{"formula": "Tl2LaYSe4", "sg": "P2/m", "xc": "r2SCAN+rVV10", "distance to the next valence band [eV]": 0.74}